Ba₂CuO₆Te in No. 12, point defect V(Te)× (site 1 of 2), 40-site supercell by DFT (r2SCAN) -> net spin moment of the cell 2 μB, largest spin moment on one atom 0.658 μB
scheelite-type O₄ScV in No. 88, point defect Ni(Sc), 1 of 10 replaced by DFT (PBEsol) -> net spin moment of the cell 1 μB, largest spin moment on one atom 0.728 μB
hexagonal BLiMnO₃, point defect Pb(Li), 1 of 6 replaced by r²SCAN+rVV10 (remark: not the ground state) -> net spin moment of the cell 29 μB, largest spin moment on one atom 4.290 μB
C₇GeSi₈ in No. 216, point defect B(C) (site 2 of 2), 1 of 28 replaced by DFT (PBEsol) (remark: doubtful) -> net spin moment of the cell 0.459 μB, largest spin moment on one atom 0.025 μB
Ba₂LaNbO₆ in No. 12, point defect Mn(Nb), 1 of 4 replaced by vdW-DF -> net spin moment of the cell 2 μB, largest spin moment on one atom 1.954 μB
Br₂I₂Zr in No. 15, point defect Brᵢ×, 30-site supercell by DFT (LDA) -> net spin moment of the cell 1 μB, largest spin moment on one atom 0.353 μB
Si2N2O in Cmc21, Co substituting for Si, 1 in 16 by DFT (r2SCAN) -> net spin moment of the cell 5 μB, largest spin moment on one atom 2.967 μB
AgF₄Rh in No. 65, point defect Pd(Rh), Pd doping level: 12.5% by r²SCAN+rVV10 -> net spin moment of the cell 1 μB, largest spin moment on one atom 0.813 μB
Ca₆O₈Ti in No. 225, point defect N(O) (5-fold site), N doping level: 12.5% by DFT (LDA) -> net spin moment of the cell 1 μB
Sr4Hf3ZrO12 in P-1, As substituting for O (site 6 of 6), 1 in 24 by vdW-DF2 -> net spin moment of the cell 1.002 μB, largest spin moment on one atom 0.331 μB
Al₂MgO₄ in No. 63, point defect Ni(Mg), 1 of 6 replaced by SCAN+rVV10 -> net spin moment of the cell 2 μB, largest spin moment on one atom 1.668 μB
3R β-CCuNS, point defect W(Cu), 1 of 8 replaced by DFT (r2SCAN) -> net spin moment of the cell 1 μB, largest spin moment on one atom 0.202 μB
C₂LiLuO₆ in No. 148, point defect Zn(Li), 1 of 4 replaced by vdW-DF-C09 (remark: doubtful) -> net spin moment of the cell 0.358 μB, largest spin moment on one atom 0.032 μB
AgCl₆CoRb₂ in No. 225, point defect Zn(Co), 1 of 4 replaced by DFT (r2SCAN) -> net spin moment of the cell 5 μB, largest spin moment on one atom 2.030 μB
Sr3AlO4F in I4/mcm, K substituting for Sr (10-fold site), 1 in 12 by DFT (r2SCAN) -> net spin moment of the cell 1.001 μB, largest spin moment on one atom 0.081 μB
Al₂Fe in No. 70, point defect V(Al)×, 48-site supercell by DFT (r2SCAN) (remark: doubtful: the moment doesn't fit the electron count, so bands are partly filled on this k-mesh) -> net spin moment of the cell 2.852 μB, largest spin moment on one atom 2.219 μB